Compound	Case	Functional	Remark	Result
the reaction Al(CH3)3* + RuOF4* → Al(CH3)3F* + RuOF3* on Ru(0001)	-	r²SCAN+rVV10//rev-vdW-DF2	this method puts whole depositions too far uphill; a bond is so stretched that an adsorbate may be little more than its pieces; a pose with a barely broken bond is lower	energy change of the surface reaction, each species adsorbed on its own -1.84 eV
OH* → H* + O* on Mo(111)	-	RPBE//rev-vdW-DF2	not checked against measurements	energy change of the surface reaction, each species adsorbed on its own -0.40 eV
amorphous SiO2 with 4.1 F per nm²	reaction F* + aniline → NHPh* + HF, 1.45 nm² cell	r²SCAN+rVV10	not checked against measurements; one patch of a glass that a learned potential made; the slab has a lower form	final-state energy with products adsorbed, relative to reactants at infinite separation 0.41 eV; overall energy change of reaction from isolated reactants to isolated products 0.78 eV; reaction energy including product desorption, relative to the separated reactants, with the surface annealed 0.66 eV; byproduct desorption energy, E_des 0.37 eV
reaction Rh(chd)* + O* → Rh* + cyclo[CH(O)CH2CH2CHCHCH]* on Rh(111)	chd: 1,3-cyclohexadiene	RPBE//rev-vdW-DF2	this method puts whole depositions too far uphill	energy change of the surface reaction, each species adsorbed on its own 1.24 eV